r²SCAN+rVV10 gives SnTiSc2O6 (P21/m) a formation energy of -3.2 eV atom⁻¹.

HSE06 gives MoSi2O6 (C2/m) a calculated direct gap Eg^dir of 1.62 eV.

r2SCAN gives SnIr5ScB3 (Pmc21) a formation energy of -0.4 eV atom⁻¹.

r²SCAN+rVV10 predicts that Y2Mg3P4 (P21/c) has a volume of 21 Å³ per atom.

r2SCAN gives VH (Cccm) a total magnetic moment per atom of 0.0 μB/atom.

r2SCAN gives Al7CrTi24 (P-6m2) a ρ of 4.35 g/cm3, a formation energy with respect to competing phases of 23 meV/atom, a cohesion energy of 4.64 eV atom⁻¹ and a DOS(EF) of 0.56 per eV per atom.

r²SCAN+rVV10 gives Cu2Ga2TaSe5 (P1) a volume of 21 Å³ per atom.

r²SCAN+rVV10 predicts that Ti2Te3 (R-3c) has a ρ of 6.16 g/cm3, a formation energy with respect to competing phases of 32 meV/atom, a cohesion energy of 4.31 eV atom⁻¹ and a DOS(EF) of 0.41 per eV per atom.

r2SCAN predicts that the (20-1) facet of CoCaSrN2 (C2/m) has a valence band maximum below the vacuum level of 1.4 eV.

r²SCAN+rVV10 predicts that Ta2MnCoTe4 (Pmn21) has a volume of 23 Å³ per atom.

r²SCAN+rVV10 gives Mo4Te3 (Pmm2) a total magnetic moment per atom of 0.0 μB/atom.

r2SCAN gives Na3LiFe4O12 (R3) a largest local moment of 2.32 μ_B, a magnetic polarization J of 0.00 T and a FM stabilisation energy against the most favourable competing order of -91 meV per magnetic atom.

r²SCAN+DMFT at 600 K with a fixed double counting predicts that Pd3Co6Se8 (R-3m) (double counting: fixed, bands: r2scan, kelvin: 600) has a smaller of the magnetic-ion shares of the valence and conduction band edge states in DMFT, taken as 0 when no gap exists or a wide band sets it of 0.00 %.

r2SCAN predicts that Gd3O4 (Pnma) has a formation energy of -3.5 eV atom⁻¹.

r2SCAN gives Al4BeRh3Fe2 (P4/mmm) a B0 of 175 GPa.

r2SCAN gives Zr3Co3Ge2P (P-62m) a ρ of 7.62 g/cm3, a formation energy with respect to competing phases of 59 meV/atom, a cohesion energy of 5.49 eV atom⁻¹ and a DOS(EF) of 0.44 per eV per atom.